1. Pb1 Se1 Sn1 Te1 (R3m, #160): HSE06+D3 net spin moment 0.0 Bohr magnetons per atom
2. Cl1 O2 Y3 (P6_3/mmc, #194): r2SCAN net spin moment 0.0 Bohr magnetons per atom
3. ordered InSb0.5P0.5 (I-42d, #122): HSE06 net spin moment 0.0 Bohr magnetons per atom
4. Ba7 Hf1 O21 Ti6 (R3, #146): r2SCAN net spin moment 0.0 Bohr magnetons per atom
5. Al3 Ga9 La3 O48 Sb1 Sc7 Sm9 (R3, #146): r2SCAN (remark: 4f moments left out) net spin moment 0.0 Bohr magnetons per atom
6. B1 N1 Ni1 Sr1 (P4/nmm, #129): r2SCAN net spin moment 0.0 Bohr magnetons per atom
7. Ba1 Hf1 K1 Nb1 O6 (F-43m, #216): r2SCAN net spin moment 0.0 Bohr magnetons per atom
8. C1 V1 W1 (P2_12_12, #18): r2SCAN net spin moment 0.0 Bohr magnetons per atom
9. Cr1 Ru1 V4 (Cmmm, #65): r2SCAN net spin moment 0.0 Bohr magnetons per atom
10. S4 Tm3 (Cmmm, #65): r²SCAN+rVV10 (remark: 4f moments left out) net spin moment 0.0 Bohr magnetons per atom
11. Al1 Bi2 Cs3 (C2/m, #12): r²SCAN+rVV10 net spin moment 0.0 Bohr magnetons per atom
12. Al4 As4 Se1 Zn1 (R3m, #160): r2SCAN net spin moment 0.0 Bohr magnetons per atom
13. Ag2 Ge1 Hg1 S4 (I-4, #82): r²SCAN+rVV10 net spin moment 0.0 Bohr magnetons per atom
14. Be4 Te5 Zn1 (I-4m2, #119): r2SCAN net spin moment 0.0 Bohr magnetons per atom
15. C1 Ga1 Hf2 N5 (P-6m2, #187): r2SCAN net spin moment 0.0 Bohr magnetons per atom
16. MgPdF6 (Pn-3): LDA net spin moment 0.0 Bohr magnetons per atom
17. Ti2Nb2Te (P4/nmm): r²SCAN+rVV10 (remark: the magnetic order is undecided) net spin moment 0.0 Bohr magnetons per atom
18. Cd1 Ge1 Se4 Sn2 (R3m, #160): r2SCAN net spin moment 0.0 Bohr magnetons per atom
19. Rh1 Sb1 Te1 (P2_13, #198): r2SCAN net spin moment 0.0 Bohr magnetons per atom
20. Mo1 Nb3 V7 Zr1 (R3m, #160): r2SCAN net spin moment 0.1 Bohr magnetons per atom
21. Ru1 Si1 V2 (P4_122, #91): r2SCAN net spin moment 0.0 Bohr magnetons per atom
22. As1 Li5 Pd2 (P4/mmm, #123): r2SCAN net spin moment 0.0 Bohr magnetons per atom
23. FeSbO3 (Cm): r²SCAN+U net spin moment 0.0 Bohr magnetons per atom
24. Pt2GeTe (Pmc21): r²SCAN+rVV10 net spin moment 0.0 Bohr magnetons per atom
25. Lu2 S2 Te1 (Immm, #71): r²SCAN+rVV10 net spin moment 0.0 Bohr magnetons per atom
26. β-magnesium molybdate: r²SCAN+U net spin moment 0.0 Bohr magnetons per atom
27. Cu2 Ni1 Zn1 (I4/mmm, #139): r2SCAN net spin moment 0.0 Bohr magnetons per atom
28. O11 V2 W2 (P2_12_12_1, #19): r²SCAN+U net spin moment 0.0 Bohr magnetons per atom
29. beryllium dichloride (I-43m, #217): PBE0 net spin moment 0.0 Bohr magnetons per atom
30. Bi1 K2 Nb1 O9 Ti2 (Pmm2, #25): r2SCAN net spin moment 0.0 Bohr magnetons per atom
31. SiOS (P41): r2SCAN net spin moment 0.0 Bohr magnetons per atom
32. Bi1 Cs2 K1 (P6_3/mmc, #194): HSE06+D3 net spin moment 0.0 Bohr magnetons per atom